Simulation summary

dimerized Si(100)-(2×1) slab with one Si–OH and one Si–H bond per dimer (all Si–OH on the same side of the row), band of the wag of CH2 bonded to C and N (mixed with the umbrella of CH3 bonded to C; 3 modes per cell) at the reacting site after the step O-H* + Hf(NEtMe)4 → O-Hf(NEtMe)3* + HNEtMe, lateral cell size 1.2 nm² by PBEsol (remark: not checked against measurements; the product may have lower forms) -> IIR per cell (E ⊥ surface) 4.6 km/mol
α-cristobalite SiO2(101) slab bearing 4.9 single silanols (≡Si-OH) per square nanometer of surface, band of the bend of OH bonded to Si (one mode per cell) at the reacting site after the step O-H* + GaMe3 → O-GaMe2* + CH4, lateral cell size 1.6 nm² by PBEsol (remark: not checked against measurements; the product may have lower forms; rough, from few k-points) -> total in-plane IR intensity per cell (both components added) 37 km/mol